DFT results

Compound; Space group; Case; Theory; Remark; Result
TaW2Ti4Mo2; C2/m; -; hybrid DFT (HSE06); -; calculated energy gap 0.00 eV
high-pressure clinoenstatite (MgSiO3); -; biaxial ε∥ = +2%, (100) plane; DFT-PBEsol; doubtful; onset of the high-absorption region (α ≥ 10/μm) 6.213 eV